DFT results

When (0001)-oriented wurtzite ZnO between short-circuited zirconium-terminated ZrN(111) electrodes (8 cation planes thick, rock-salt ZrN strained to fit the film, single domain) is calculated with r²SCAN+rVV10 (remark: not checked against measurements), the mean bulk cation–anion polar displacement along the out-of-plane direction is 0.63 Å. We ran r²SCAN+rVV10 on an MFM capacitor at V = 0 (film: Pca21 Hf0.5Zr0.5O2 (001), both electrodes: IrO2 (100) with O termination) (8 cation planes thick, ordered alloy, rutile IrO2 strained to fit the film, abrupt single-domain model, polarization counted from cubic fluorite, with 1 O removed for each outermost cation at its top interface, polarized toward the top interface) (remark: not checked against measurements) and found that its mean bulk cation–anion polar displacement along the out-of-plane direction is 0.29 Å.